Computed values

* GaPtRh (Pnma): DFT (r2SCAN) sizes of spin moments (with spin-orbit coupling, Rh) 0.22 μB, net spin moment (with spin-orbit coupling) 0.27 μB per formula unit
* Ac2NSBr (C2/m): r2SCAN+rVV10 quadrupole coupling size (S) 3.47 MHz, highest NQR line (S) 1.76 MHz, field gradient Vzz (Br) 7.18 ×10²¹ V/m², field gradient's asymmetry (Br) 0.79, quadrupole coupling size (Br) 53.6 MHz, highest NQR line (Br) 29.5 MHz
* C16H10CdN4O4S2 (P-1): r2SCAN+rVV10 mean electron effective mass 16.00 electron masses
* AlCuPdTi (F-43m): DFT (r2SCAN) states at the Fermi level 0.45 per eV per atom
* VSbS4 (C2/m): r2SCAN+rVV10 log moment slope with log volume 0.16, hydrostatic bulk modulus 26.9 GPa
* C6H6BNO4 (P2_1/c): r2SCAN+rVV10 nearest neighbours (H–O) 0.97 Å, nearest neighbours (C–H) 1.08 Å, nearest neighbours (O–N) 1.22 Å, nearest neighbours (B–O) 1.35 Å, nearest neighbours (C–C) 1.39 Å
* YHIBr (R3m): r2SCAN+rVV10 electron mass (in the ab plane) 1.4 m_e, electron mass (along c) 0.67 m_e
* GaLaSr (Pnma): DFT (r2SCAN) permittivity at 633 nm (ε1) 0.78, permittivity at 633 nm (ε2) 22
* Mo2As3P (Cm): DFT (r2SCAN) absorption of a small sphere in water (400 to 700 nm) 6.3 μm²/μm³, absorption of a small sphere in water (700 to 1350 nm) 3.5 μm²/μm³
* Al2FeTi4O (P-3m1): DFT (r2SCAN) elastic constant (C11) 211 GPa, elastic constant (C12) 89.1 GPa, elastic constant (C13) 93.8 GPa, elastic constant (C33) 243 GPa, elastic constant (C44) 55.8 GPa, elastic constant (C14) -14.1 GPa
* ScTi6Ge4 (R-3m): DFT (r2SCAN) electrons per atom (filled shells, Sc 3d) 1.9, band centre from the Fermi level (filled shells, Sc 3d) -1.75 eV, electrons per atom (filled shells, Ti 3d) 2.9, band centre from the Fermi level (filled shells, Ti 3d) -1.66 eV, electrons per atom (filled shells, Ge 4s) 1.4, band centre from the Fermi level (filled shells, Ge 4s) -9.01 eV
* LaAsO3 (R3m): hybrid DFT (HSE06) computed band gap 5.31 eV
* NH4NiWSe4 (P1): r2SCAN+rVV10 shifted to the HSE06 gap computed onset above band gap 0.08 eV, onset of direct absorption at 10 per μm 1.75 eV, efficiency of an ideal solar cell 0.5 μm thick by direct absorption 26.6 %
* Ga3Co2Hf3 (Cmcm): DFT (r2SCAN) sizes of spin moments (with spin-orbit coupling, Co) 0.78 μB
* KYF4 (potassium yttrium tetrafluoride) (P3_1): DFT (r2SCAN) energy above hull 14 meV/atom, cohesive energy 5.42 eV/atom, density 3.50 g/cm³ [observed: KYF4 (trigonal, P31): density = 3.49 g/cm³ (300 K)]
* TaTlS2 (P6_3/mmc): hybrid DFT (HSE06) computed band gap with spin-orbit coupling 0.00 eV
* CrSbP2O8 (P2_1/m): r2SCAN+U shear modulus 36.3 GPa, Young's modulus 91.2 GPa, Poisson ratio 0.25, density 3.99 g/cm³, hydrostatic bulk modulus 59.1 GPa, universal anisotropy index 1.4
* K4CoIr3S8 (R-3m): DFT (r2SCAN) mean Bader charge (K) 0.79 e, mean Bader charge (Co) 0.82 e, mean Bader charge (Ir) 0.56 e, mean Bader charge (S) -0.71 e
* Mg6Sb5 (R-3c): r2SCAN+rVV10 states at the Fermi level 0.60 per eV per atom
* PdCa2N (Cmcm): DFT (r2SCAN) reflectance (450 nm) 29 %, reflectance (550 nm) 42 %, reflectance (633 nm) 40 %, reflectance (650 nm) 38 %
* La3Au4Al2 (C2/m): DFT (r2SCAN) states at Fermi level with spin-orbit coupling 0.74 per eV per atom
* CdMgGe2O6 (C2/c): DFT (r2SCAN) mean Bader basin volume (Mg) 4.9 Å³, mean Bader basin volume (Cd) 13.6 Å³, mean Bader basin volume (Ge) 8.0 Å³, mean Bader basin volume (O) 14.3 Å³
* Cd3HgSe4 (Pmn2_1): r2SCAN+rVV10 mean electron effective mass 0.08 electron masses
* NiFe2Si (I4/mmm): DFT (r2SCAN) formation energy -0.29 eV per atom
* Ca3SrBa3 (P6/mmm): DFT (r2SCAN) resistivity times mean free path along worst axis 109 ×10⁻¹⁶ Ω m², spin polarisation of current -7 %
* InRh2Gd (P4/mmm): DFT (r2SCAN) magnetisation 1.13 T, spin polarisation at Fermi level 7 %
* Ga2NiYb (Cmcm): DFT (r2SCAN) quadrupole coupling size (Ga) 27.5 MHz, highest NQR line (Ga) 13.8 MHz
* Li5NaF6 (C2/m): DFT (r2SCAN) hole mass (at 4° from c) 4.4 m_e, hole mass (at 4° from the normal to the bc plane) 4.5 m_e, hole mass (along b) 4.8 m_e
* PaSrRb2Te4 (P2/m): r2SCAN+rVV10 nearest neighbours (Pa–Te) 3.08 Å, nearest neighbours (Sr–Te) 3.30 Å, nearest neighbours (Rb–Te) 3.56 Å
* SrV3B4O12 (P1): r2SCAN+U Curie temperature 88 K, mean field temperature 215 K, Curie Weiss temperature 188 K, magnon bandwidth 151 meV, spin wave stiffness 81 meV Å², exchange stiffness 0.80 pJ/m
* Zr5Mg4 (I4/mmm): DFT (r2SCAN) states at the Fermi level per eV per atom of its element (Zr 4d) 1.11
* Al4Au3NiCa2 (P-4m2): DFT (r2SCAN) bulk modulus 90 GPa